DFT results

PBEsol predicts that TaW(010) surface (P2/m) (11.3-Å-thick slab) has a work function φ of 4.83 eV.
PBEsol gives W substituting for Nb (site 3 of 3) in TaNbCN (Pm) (1 in 6) an electronic DOS in a window of about ±0.4 eV centered on the Fermi energy of 0.365 states/eV per atom.
HSE06@PBE predicts that In<sub>2</sub>AlN<sub>3</sub> (Cmc2<sub>1</sub>) has a theoretical energy gap of 1.85 eV.
r2SCAN+rVV10 gives SnMoSSe<sub>3</sub> (Cm) an electronic DOS in a window of about ±0.4 eV centered on the Fermi energy of 0.389 states/eV per atom.
AM05 predicts that WAlN<sub>2</sub>(11-20) surface (P3m1) (5.9-Å-thick slab) has an electron affinity χ of 3.38 eV.
LDA gives a Hf substitutional on Ca in CaGaN (P4/nmm) (on 1 of 8 sublattice sites) (remark: doubtful) an electronic DOS in a window of about ±0.4 eV centered on the Fermi energy of 0.114 states/eV per atom.
PBE predicts that ZrNiSi<sub>2</sub>(100) surface (Pmn2<sub>1</sub>) (7.7-Å-thick slab) has an electronic DOS in a window of about ±0.2 eV centered on the Fermi energy of 0.342 states/eV per atom.
PBE predicts that CdZn<sub>2</sub>Te<sub>3</sub>(100) surface (I-4m2) (6.6-Å-thick slab) has an electron affinity χ of 3.60 eV.
MACE-MPA-0 (machine-learned potential) gives cadmium zirconate (R3c) a formation energy per atom of -2.55 eV atom⁻¹.
PBE gives monoclinic gallium(III) selenide(010) surface (5.8-Å-thick slab) an electron affinity χ of 4.06 eV.
rev-vdW-DF2 predicts that a two-dimensional structure of MoSeTe (P6<sub>3</sub>mc) (number of layers: 1) has a mean nearest-neighbour (NN) spacing of 2.605 Å, a vertical distance between the top and bottom atoms of 3.483 Å and a lattice constant a of 3.417 Å.
HSE06 gives an Al substitutional on Zn (next to 1 S and 3 Se) in Zn<sub>2</sub>SSe (P3m1) (on 1 of 18 sublattice sites) (remark: doubtful: the k-mesh, or the interpolation on it, may be too coarse) a theoretical maximum bandgap in the neighbourhood of the Fermi energy of 2.447 eV.
PBEsol predicts that calcium zirconium sulfide(010) surface (Pnma) (5.5-Å-thick slab) has an electron affinity χ of 4.39 eV.
PBE predicts that BiAlO<sub>3</sub>(001) surface (C2/m) (13.5-Å-thick slab) has a mean nearest-neighbour (NN) spacing of 1.989 Å, a z<sub>max</sub> − z<sub>min</sub> of the slab's atomic positions of 11.04 Å and a minimum atomic pair distance r<sub>min</sub> of 1.883 Å.
PBE predicts that In2GaAlS6 (R3) has a lattice constant a of 6.415 Å, a c of 17.19 Å, a crystallographic density D<sub>x</sub> of 4.217 g/cm³, a mean nearest-neighbour (NN) spacing of 2.472 Å and a mean In–neighbor distance (6 nearest neighbors) of 2.643 Å.
PBE0 gives Sn substituting for Al (next to 3 As and 1 Sb) in Al2AsSb (R3m) (1 in 14) (remark: doubtful) a net magnetic moment of the simulation cell (spin only) of 1 μ_B.
HSE06@PBE gives silver gallium telluride(110) surface (I-42d) (8.9-Å-thick slab) an electron affinity χ of 3.68 eV.
PBEsol predicts that the neutral Cu interstitial in Ga<sub>2</sub>PAs (Pm) (supercell size: 24 atoms, reference: pure elements) has an E<sub>f</sub> of 1.84 eV.
PBE predicts that a H substitutional on O (next to 4 Mg and 2 Zn) in Mg<sub>4</sub>ZnO<sub>5</sub> (C2/m) (on 1 of 15 sublattice sites) has a lattice constant a of 10.12 Å, a b of 3.019 Å, a c of 7.490 Å, an average of the 6 shortest interatomic distances from the doping site of 2.230 Å and a change in average atomic volume of 1.917 %.
rev-vdW-DF2 gives a neutral Ag interstitial in ScAgGe (P31m) (periodic cell with 27 atoms) an electronic DOS in a window of about ±0.4 eV centered on the Fermi energy of 0.373 states/eV per atom.
PBE gives Ga<sub>7</sub>HgAs<sub>8</sub> (Cm) (close dopant pair) (remark: doubtful) a pair interaction energy (negative = attractive) of 0.072 eV.
PBE+D3(BJ) gives Zn2NCl (R3m) a lattice constant a of 3.442 Å, a c of 19.32 Å, a crystallographic density D<sub>x</sub> of 4.527 g/cm³, a mean nearest-neighbour (NN) spacing of 2.048 Å and a mean layer spacing of 6.442 Å.
PBE gives A15 Nb3Ga (Pm-3n) a lattice constant a of 5.176 Å. As measured, it has a = 5.17 Å (annealed).
PBEsol gives the (001) surface of Ni3Al4 (C2/m) (9.1 Å film) a work function φ of 4.51 eV.